First-principles data

[r2SCAN+SOC] Ir2AuZn3 (P4/mmm, #123), (110) surface, 8.7 Å thick film: density of states within about 0.2 eV of the Fermi level = 0.523 states/eV per atom
[vdW-DF3-opt1] BaMgAu (P4/nmm): density of states within about 0.2 eV of the Fermi level = 0.712 states/eV per atom
[PBEsol] Cd4Zn4S3Se5 (P3m1, #156): shear modulus (Hill average) = 20.44 GPa, Young's modulus (Hill average) = 55.11 GPa, elastic constant C11 = 86.79 GPa, elastic constant C12 = 46.84 GPa
[HSE06] BaCa2Br6 (P-31m, #162), (11-20) surface, 7.4 Å thick film: electron affinity = 2.1 eV